[transition-state theory on r2SCAN+rVV10 with PBEsol's prefactor] lone copper adatom at an A step on Cu(111) whose edge has tungsten in every second site (remark: this method missed its lab check on barriers; the slab's magnetism may be an artefact; the added element's arrangement is assumed; the prefactor is assumed, and may be tenfold off; only a scale, as the barrier is under 3 kT): single-path rate of adatom descent at the step via atomic exchange at 400 °C = 1.8e+11 s⁻¹
[transition-state theory on RPBE with r2SCAN+rVV10's prefactor] one adsorbed Ir atom at a B-type step (triangular microfacet) of Ir(111) with an alternating Ir–Ge step edge (remark: the same calculation in r2SCAN+rVV10 missed its lab check on barriers; the adatom is metastable, as it's lower once it enters or rearranges the surface; the added element's arrangement is assumed; the prefactor is assumed, and may be tenfold off; only a scale, as the barrier is under 3 kT): single-path rate of adatom descent at the step via atomic exchange at 250 °C = 1.3e+11 s⁻¹, single-path rate of adatom descent at the step via atomic exchange at 400 °C = 2.5e+11 s⁻¹